| compound | symmetry | system | method | remark | surface energy [J m⁻²] |
|---|---|---|---|---|---|
| Ga₅As₃Te₃(010) surface | No. 25 | - | r2SCAN | - | 0.42 |
| Ni2Pt3 | P-1 | (013) surface | r2SCAN | - | 1.74 |
| ScAgGe | P63/mmc | (13-40) surface | r2SCAN | - | 0.94 |
| ordered AgIn₀.₇₅Al₀.₂₅Se₂O₈(201̄) surface | No. 12 | - | r2SCAN | may be polar | 0.75 |
| hexagonal GaN(213̄0) surface | - | - | r2SCAN+rVV10 | - | 2.20 |
| BaLaCuTe₃(100) surface | No. 62 | - | r2SCAN+rVV10 | perhaps lowered by a distortion | 0.59 |
| Fe3Pd8 | Cmmm | (170) surface | r2SCAN | - | 1.92 |
| LiMgF3 | R3c | (11-26) surface | r2SCAN | - | 0.89 |